Compound & System & Functional & Remark & Result \\
\hline
surface step Ni(CO)(ads) → Ni(ads) + CO(ads) on NiSi2(111) with Si termination & - & RPBE//rev-vdW-DF2 & this method puts whole depositions too far uphill & reaction energy (each species adsorbed separately) 1.28 eV \\
reaction CH3C(O)O* + O* → CH2C(O)O* + OH* on the Ni(111) surface & - & r2SCAN+rVV10//rev-vdW-DF2 & not checked against measurements & reaction energy (each species adsorbed separately) 0.49 eV \\
clean m-ZrO2(-111) & ligand transfer O* + NbCl5 → O-NbCl4* + Cl*, which hands Cl to a top Zr atom (originally bonded to 6 O), surface area of 1.33 nm² per cell & rev-vdW-DF2//r2SCAN+rVV10 & not checked against measurements; the ligand ends on another atom & reaction energy (from the separated reactants to the product, at the best site found) -3.30 eV \\
reaction NiCp2* → Ni(cyclo[CCHCHCHCH])(Cp)* + H* on Ni/Si-terminated NiSi(111) & - & r2SCAN+rVV10//rev-vdW-DF2 & this method puts whole depositions too far uphill & reaction energy (each species adsorbed separately) -1.97 eV \\
reaction Al(N(CH3)2)(C2H5)2* → Al(N(CH3)2)(C2H5)* + C2H5* on Al/Sc-terminated Al3Sc(111) & - & RPBE//rev-vdW-DF2 & this method puts whole depositions too far uphill & reaction energy (each species adsorbed separately) -0.23 eV \\
N$_{2}$H$_{4}$* dissociation to NH$_{2}$NH* + H* on NH/Ir(111) with 3.9 NH species/nm² & 1.03 nm² cell & RPBE//rev-vdW-DF2 & not checked against measurements; the layer has a lower arrangement that the search missed; the search may have missed a lower arrangement of the layer & reaction energy (each species adsorbed separately) 0.40 eV \\
the reaction COOH* → CO2* + H* on Mo/Si-terminated tetragonal MoSi2(110) & - & r2SCAN+rVV10//rev-vdW-DF2 & not checked against measurements & reaction energy (each species adsorbed separately) -0.43 eV \\
amorphous SiBCN (hydrogen content 8 at.%, cell composition Si28B24N54C8H10) & reaction B-C + NH3 → B-NH2 + H-C of one molecule with one B-C bond, at one 1.64 Å bond picked for a low transition state and for a low product, with the attacked B bonded to 1 N and 2 C, and the leaving C to 2 B and 2 Si at angles of 91°, 117° and 121° to the bond & r2SCAN+rVV10 & this method missed its lab check on reaction energies; the glass is a bond-switching model; this glass's gap and easiest reactions may be those of defects & reaction energy (from the free gas and the empty glass, negative if favourable) -2.08 eV \\
the reaction BN* → B* + N* on Al-terminated Al3Ti(110) & - & RPBE//rev-vdW-DF2 & not checked against measurements; the surface itself rearranges & reaction energy (each species adsorbed separately) 0.91 eV \\
reaction Cu(Cp)* → Cu* + (Cp)* on Al-terminated θ-CuAl2(001) & - & r2SCAN+rVV10//rev-vdW-DF2 & this method puts whole depositions too far uphill; the surface itself rearranges & reaction energy (each species adsorbed separately) 0.15 eV \\
elementary step Ta(NH2)Cl3(ad) → TaCl3(ad) + NH2(ad) on ε-TaN(10-11) terminated by N atoms & - & r2SCAN+rVV10//rev-vdW-DF2 & this method puts whole depositions too far uphill & reaction energy (each species adsorbed separately) -0.47 eV \\
reaction CH3CH2C(O)CHCHCCH* + O* → CH3CHC(O)CHCHCCH* + OH* on the Mo(110) surface & - & r2SCAN+rVV10//rev-vdW-DF2 & not checked against measurements & reaction energy (each species adsorbed separately) 0.70 eV \\
SiBr4_ad → SiBr3_ad + Br_ad on TiSi2(021) (C49 phase, Si termination, axes b > c > a) & - & r2SCAN+rVV10//rev-vdW-DF2 & not checked against measurements & reaction energy (each species adsorbed separately) -1.52 eV \\
SiN* → N* + Si* on Al/Co-terminated CoAl(110) & - & r2SCAN+rVV10//rev-vdW-DF2 & not checked against measurements; the slab's lower magnetic state isn't used & reaction energy (each species adsorbed separately) -0.32 eV \\
porous organosilicate glass (SiCOH) with two methyl groups to three Si (modelled as Si27C18O45H54) & reaction Si-O + NH3 → Si-NH2 + H-O of one molecule with one Si-O bond, at one 1.62 Å bond picked as typical, with the attacked Si bonded to 3 O and 1 C, and the leaving O to 2 Si at an angle of 152° to the bond & PBE0-D3(BJ) on r2SCAN+rVV10 geometries & the same calculation in r2SCAN+rVV10 missed its lab check on reaction energies; the glass is a bond-switching model & reaction energy (from the free gas and the empty glass, negative if favourable) 0.53 eV \\
w-CoO(0001) with a bridging OH density of 5.7 × 10¹⁴ cm⁻² (Co native oxide model) & reaction Hf(OiPr)4 → Hf(OiPr)3* + OiPr* (Hf(OiPr)4 = tetraisopropoxohafnium), A = 1.40 nm² per cell & r2SCAN+rVV10 & not checked against measurements & reaction energy (from the separated reactants to the adsorbed products) -2.51 eV \\
bare NiO(100) & etch step *OH + *OH → *O + H2O(g) (H2O forming from OH and a neighbouring OH; once the site has reacted with 2 HCl), 1.38 nm² cell & rev-vdW-DF2//r2SCAN+rVV10 & not checked against measurements; no Hubbard U; other bonds change too; the initial surface may have a lower form & reaction energy (to the separated products, at the best site found) 0.56 eV \\
Al(iPr-amd)(CH3)* → Al(CH3)* + iPr-amd* on Al/Ni-terminated NiAl(110) & iPr-amd: N,N'-diisopropylacetamidinate & rev-vdW-DF2 & this method puts whole depositions too far uphill & reaction energy (each species adsorbed separately) 0.42 eV \\
amorphous SiOCN (hydrogen content 11 at.%, cell composition Si40O40N18C10H14) & reaction Si-C + H2O → Si-OH + H-C of one molecule with one Si-C bond, local environment of one typical 1.88 Å bond: 2 O, 1 N and 1 C around the attacked Si, 2 H and 2 Si around the departing C, with angles of 106°, 106° and 129° to the bond at the latter & r2SCAN on r2SCAN+rVV10 geometries & the same calculation in r2SCAN+rVV10 missed its lab check on reaction energies; the glass is a bond-switching model & reaction energy (from the free gas and the empty glass, negative if favourable) 0.28 eV \\
otherwise H-covered Si(110) & reaction SiH2(g) → SiH2* (addition to dangling bonds; the Si atom bridges the two sites) at two bonded surface atoms (bare Si and bare Si), 1.25 nm² cell & HSE06-D3(BJ)//r2SCAN+rVV10 & not checked against measurements; a structure isn't fully relaxed & reaction energy (from the separated reactants to the product) -3.48 eV \\
the reaction RuO2* → RuO* + O* on Ru(0001) precovered with 5.9 I per nm² & 1.02 nm² cell & rev-vdW-DF2 & this method puts whole depositions too far uphill & reaction energy (each species adsorbed separately) -0.54 eV \\
the reaction CH4* → CH3* + H* on Si-terminated NbSi2(10-12) & - & rev-vdW-DF2 & not checked against measurements & reaction energy (each species adsorbed separately) -0.41 eV \\
clean (111) surface of copper & reaction Ru(EtCp)2 → Ru(EtCp)* + EtCp* (Ru(EtCp)2 = bis(ethylcyclopentadienyl)ruthenium) at a full inhibitor layer of trichloro(propyl)silane (bound by Si(nPr)Cl3 → SiC3H7Cl2* + Cl*; 2.0 per nm²), less one molecule per cell,, A = 1.48 nm² per cell & r2SCAN+rVV10 & not checked against measurements; the inhibitors move aside, over an unknown barrier & reaction energy (from the separated reactants to the adsorbed products) -0.58 eV \\
dissociation of adsorbed SiHF2 into SiHF* and F* on Si-terminated TaSi2(10-12) & - & RPBE//rev-vdW-DF2 & not checked against measurements; the surface itself rearranges & reaction energy (each species adsorbed separately) -0.04 eV \\
clean (110) surface of tungsten & reaction H2 → H* + H*, A = 1.13 nm² per cell & r2SCAN+rVV10 & not checked against measurements & reaction energy (from the separated reactants to the adsorbed products) -1.77 eV \\
the reaction Ti(CH3CH(CH3)O)N* → Ti(CH3CH(CH3)O)* + N* on N/Ti-terminated TiN(100) & - & r2SCAN+rVV10//rev-vdW-DF2 & this method puts whole depositions too far uphill & reaction energy (each species adsorbed separately) 3.03 eV \\
dissociation of adsorbed CH3N into CH3* and N* on Si-terminated Mo5Si3(110) & - & r2SCAN+rVV10//rev-vdW-DF2 & not checked against measurements & reaction energy (each species adsorbed separately) 0.11 eV \\
α-cristobalite SiO2(101) with a surface OCH3 density of 4.9 nm⁻² & reaction OMe* + aniline → NHPh* + MeOH, A = 1.63 nm² per cell & ωB97M-V//r2SCAN+rVV10 & not checked against measurements & reaction energy (from the separated reactants to the adsorbed products) -0.21 eV; reaction energy (from the separated reactants to the separated products) 0.18 eV; desorption energy of the gaseous product 0.40 eV \\
the reaction Rh(EtCp)* → Rh* + (EtCp)* on Rh(111) & - & r2SCAN+rVV10//rev-vdW-DF2 & this method puts whole depositions too far uphill; the slab's lower magnetic state isn't used & reaction energy (each species adsorbed separately) 0.10 eV \\
dissociation of adsorbed Al(CH3)3Cl into Al(CH3)3* and Cl* on Al-terminated RuAl(100) & - & optB88-vdW//rev-vdW-DF2 & this method puts whole depositions too far uphill; an adsorbate has partly split & reaction energy (each species adsorbed separately) -0.11 eV \\
P-doped amorphous SiO2 (PSG) with eight Si atoms for every P atom (simulation cell Si32P4O74) & reaction Si-O + NH3 → Si-NH2 + H-O of one molecule with one Si-O bond, site selected as typical, Si–O distance 1.61 Å, first shell of 4 O for the attacked Si and 2 Si for the leaving O, Si–O–Si = 156° & PBE0-D3(BJ) on r2SCAN+rVV10 geometries & the same calculation in r2SCAN+rVV10 missed its lab check on reaction energies; the glass is a bond-switching model; other bonds change too; the attacked bond doesn't fully break & reaction energy (from the free gas and the empty glass, negative if favourable) 0.75 eV \\
otherwise H-saturated Si(001)(2×1) & reaction Si2H6(g) → SiH3* + SiH3* (dissociative adsorption; SiH3 goes to the Sb atom and SiH3 to the Si atom) at the two atoms of one dimer (bare Si and bare Sb), A = 2.36 nm² per surface cell & HSE06-D3(BJ)//r2SCAN+rVV10 with a CCSD(T) cluster correction & not checked against measurements; other bonds change too; the surface rearranged as it relaxed & reaction energy (from the separated reactants to the product) -0.35 eV \\